r2SCAN predicts that chalcopyrite MgSnAs2(101) [I-42d] has a surface energy σ of 0.73 J m⁻². r2SCAN predicts that Heusler Cu2ZrAl has an energy width of the hyperbolic regime of 0.00 eV, a chroma of 10, a color coordinate L* of 72.6, a CIELAB red–green component of 4, a b* component in CIE L*a*b* color space of 9 and a minimum plasma frequency over polarization directions of 5.47 eV. r2SCAN gives 10H-ZnS [P6_3mc] a calculated bandgap energy of 2.72 eV. In the lab, ZnS (sphalerite, F-43m) shows a band gap of 3.67 eV. PBEsol predicts that trigonal Sc2C [P-3m1] has a ρ_calc of 3.21 g/cm^3, a ΔE vs. competing phases of 35 meV atom⁻¹ and a D(E_F) of 0.98 per eV per atom. r2SCAN gives rhombohedral V3MoO6(11-20) [R3] a surface energy σ of 1.61 J m⁻². strained cells' stresses (r2SCAN+rVV10) gives cubic GeSi7 [P-43m] a longitudinal modulus C_L as entered in AMSET of 185 GPa. r2SCAN gives ThSiO4 [I41/amd] a lattice thermal conductivity along the a axis at 300 K from the Boltzmann transport equation with r2SCAN of 14.17 W/(m·K), a r2SCAN lattice thermal conductivity κ_L in the b direction at 300 K from the phonon Boltzmann equation of 14.17 W/(m·K), a c-axis lattice thermal conductivity at 300 K from the Boltzmann transport equation with r2SCAN of 17.77 W/(m·K), a mean free path above which phonons carry half of the heat at 300 K (Boltzmann transport, r²SCAN) of 92.7 nm, a direction-averaged phonon thermal conductivity of the isotopically pure crystal at 300 K from the Boltzmann transport equation with r2SCAN of 15.41 W/(m·K) and a Γ_4ph/Γ_total of heat-carrying phonons at 300 K (r2SCAN, BTE) of 4.0 %. harmonic phonons in HSE06 (as a correction to r2SCAN's, with PBEsol+U's Born charges) gives MgFeO(BO3) warwickite an average phonon frequency (HSE06) of 495 cm-1, an E_ZPE from HSE06 phonons of 92.0 meV atom⁻¹, a minimum phonon frequency over cell-doubling q-points from HSE06 (negative values denote imaginary frequencies) of 61 cm-1, a phonon ω_max (HSE06) of 1474 cm-1, a HSE06 rms displacement of Mg along one axis at 0 K of 0.0505 Å and an average force constant of magnesium (HSE06) of 164.6 N/m. r2SCAN+rVV10 predicts that tetragonal LiCd2InTe4 [I-42m] has a total magnetic moment per atom of 0.00 μB/atom. Boltzmann equation in r2SCAN gives Hg5Te4S [R3m] a mean relative spectral width of the phonon modes at 300 K from Boltzmann transport theory at the r²SCAN level of 32.90 %. r2SCAN, from the Fermi surface predicts that monoclinic Pd5Se4 [P2_1/c] has an average plasma frequency of 2.73 eV. PBEsol gives tetragonal W2AlSi3 [P4mm] a ΔE_f of -0.37 eV/atom. r2SCAN predicts that tetragonal Fe5Ir4 [I4/mmm] has a bulk modulus K of 240 GPa. r2SCANh gives HfV2O6 [Pbcn] a ΔE_f of -3.07 eV/atom. r2SCAN, from the optical spectrum predicts that hexagonal TlNbSe2 [P-6m2] has a free-carrier plasma energy of 1.65 eV. r2SCAN predicts that hexagonal Zr5Al3N(21-32) [P6_3/mcm] has a surface energy σ of 1.92 J m⁻².